Calculated properties

## Hf4TiMo (space group Amm2)
HSE06 results
calculated band gap E<sub>g</sub>: 0.00 eV